Calculated properties

## As1 Cu3 S4 in I-42m, Ag atom occupying an As lattice site (AgAs), substitution level 1/4
DFT (r2SCAN) results
density of states within about 0.4 eV of the Fermi level: 0.422 states/eV per atom

## wolframite InNbO4, Ge atom occupying an In lattice site (GeIn), substitution level 1/4
MS0 results
theoretical widest gap near the Fermi level: 3.009 eV
theoretical gap between filled and empty levels: 0.000 eV

## NiTa2O6 in P42/mnm, (001) surface, 18.0 Å film
WC results
largest spin moment on one atom: 1.608 μB

## Au5Ag4Zn4 in I4/m
DFT-PBEsol results
remark: without LO-TO splitting
highest zone-center phonon frequency: 175 cm-1

## Br6 Sn1 Zr1 in C2/m, two-dimensional (2D) nanosheet, layer count 1
GW (G0W0@r2SCAN) results
theoretical smallest direct gap: 3.983 eV

## Sc6AlN7 in R-3, C substituting for N (next to 6 Sc), 1 in 14
DFT-PBEsol results
substitution energy: 4.10 eV

## Mg1 O4 Zn3, (100)-oriented slab, ~11 Å thick, outermost Zn replaced by Sn
DFT (r2SCAN) results
electron affinity: 3.05 eV

## scheelite-type BaMoO4 in I41/a, Pt substituting for Mo, 1 in 4
DD-RSH-CAM results
theoretical widest gap near the Fermi level: 4.842 eV
theoretical gap between filled and empty levels: 4.842 eV
measured: undoped BaMoO4 (scheelite, I41/a): optical gap = 4.5 eV (powder, ball-milled 5 h at 500 rpm, crystallite size 24 nm, UV-Vis absorption)

## Cu1 Ru6 Ta5 in Immm
DFT-PBEsol results
volume: 15.0 Å³/atom

## Al1 Cu2 Ti1 in P4mm, Sc atom occupying a Ti lattice site (ScTi) (site 2 of 3), substitution level 1/12
DFT (r2SCAN) results
lattice constant a: 3.072 Å
lattice constant c: 17.47 Å
mean distance from the doped site to its 14 nearest neighbours: 2.912 Å
change in volume per atom: 0.883 %

## Hf2V3Rh in R-3m, Zr substituting for Hf, 1 in 8
hybrid DFT (HSE06) results
remark: doubtful: it includes the strain energy of another functional's geometry
substitution energy: 0.10 eV

## Be1 Se2 Zn1 in P-4m2
hybrid DFT (HSE06) results
theoretical widest gap near the Fermi level: 3.523 eV
theoretical gap between filled and empty levels: 3.523 eV

## (001)-oriented Hf1 O8 Ti1 W2 surface in Immm, thickness t = 10.3 Å
DFT-PBEsol results
remark: doubtful: this method may have relaxed the cell to another structure than the given one
surface energy: 1.20 J/m2

## Li1 Na1 S1 in P4/nmm, Pb atom occupying a Na lattice site (PbNa), doped with 25% lead
DFT (LDA) results
remark: doubtful
net spin moment of the cell: 0.296 μB
largest spin moment on one atom: 0.070 μB

## Cd2 Hg3 Te7 Zn2 in Cm, Bi atom occupying a Te lattice site (BiTe) (site 3 of 7), substitution level 1/21
hybrid DFT (HSE06) results
remark: doubtful: it includes the strain energy of another functional's geometry
substitution energy: 2.00 eV

## B2 Ge1 La3 Rh9 in P-3m1, neutral vacancy on the La sublattice (VLa) (site 2 of 2), cell size N_atoms = 30
optB88-vdW results
density of states within about 0.4 eV of the Fermi level: 0.756 states/eV per atom